Computed values

Crystal	Space group	System	Functional	Result
Ru2IrNi	P3m1	-	GGA-PBE	volume 13.4 Å³ per atom
NiAs-type SnCu	-	+1.2% equibiaxial strain in (0001)	GGA-PBE	computed band gap 0.00 eV